Within LAK, interstitial F in a stack of monoclinic HfO2(010) between TiN(001) electrodes with 3.7 more O per nm² (2.3 Å inside the electrode from interface 1, 9.4×10¹³ per cm²) (remark: one site in one model; the defect moves or rebonds away from this site) is found to have a charge state of the F atom by Bader charge partitioning of -0.88 e. An interstitial F atom (F<sub>i</sub>) in B-niobium pentoxide was studied in r2SCAN (remark: the guest may have taken a host atom's site), where its Bader charge of the F atom in charge state +4 equals -0.72 e, its Bader charge of the F atom in charge state +3 equals -0.73 e, its Bader charge of the F atom in charge state +2 equals -0.73 e and its Bader charge of the F atom in charge state +1 equals -0.73 e.